Computed values

TaW6 [C2/m] by DFT-PBEsol => unit-cell parameter a 10.03 Å, b 3.167 Å, lattice parameter c 7.089 Å, ρ 19.14 g/cm3, mean NN distance 2.727 Å, conventional unit-cell parameter β 98.16 degrees
tetragonal WSi2 [I4/mmm], (101) surface, 12.0 Å film by DFT (LDA) => mean density of states in a window of roughly ±0.2 eV centred on EF 0.440 states/eV per atom